According to PET-OMat-S (machine-learned potential), an ordered Ge0.25Si0.75(11-20) slab (R3m, No. 160) (film thickness: 3.9 Å, termination: H) has a surface energy referenced to the bulk and molecular H2 of 0.109 J m-2.